crystal	symmetry	system	method	result
hexagonal NdThNi₄	P6/mmm, hexagonal	(10-13) facet, NM calculation	GGA-PBEsol	work function 3.38 eV
Rb2O2	Immm	-	HSE	calculated band gap 3.27 eV
tetragonal Mg₅Te₄S	I-4m2, tetragonal	(100) facet	r2SCAN+rVV10	surface energy σ 0.49 J m⁻²
tetragonal BeZnP₄	P4₁, tetragonal	-	the study of doping limits (r2SCAN, against HSE06's band edges)	EF − EV at the p-type doping limit -0.40 eV; n-type doping limit below the conduction band minimum -0.51 eV; larger of the n-type and p-type doping limits -0.40 eV
monoclinic CsLa₃Ni₈Ge₈	P2/c, monoclinic	-	r²SCAN	shear modulus μ 30 GPa; modulus of elasticity 79 GPa
trigonal NiHg₃	P-3m1, trigonal	(10-10) facet, slab: large	learned potential, on a structure that it relaxed and DFT didn't	hydrogen adsorption energy predicted by a machine-learning interatomic potential on a structure optimised by the potential rather than by DFT 0.07 eV; oxygen adsorption energy predicted by a machine-learning interatomic potential on a structure optimised by the potential rather than by DFT 1.70 eV; adsorption energy of H relative to that of O from a machine-learned potential, on a structure relaxed with that potential rather than DFT -1.63 eV
orthorhombic TlGeCl₃	P2₁2₁2₁, orthorhombic	-	HSE	calculated smallest direct gap 3.79 eV
orthorhombic BaNdAlO₄	P2₁2₁2₁, orthorhombic	-	r²SCAN	volume 14.4 A^3/atom